Simulation summary

| Compound | Functional | Remark | Segregation energy from its most stable site in bulk Au (negative if bound) [eV] |
|---|---|---|---|
| N diffusion along the Σ11 symmetric tilt grain boundary of fcc Au with boundary plane (113) and tilt axis [1-10] | DFT-r2SCAN | this method missed its lab check | -0.35 |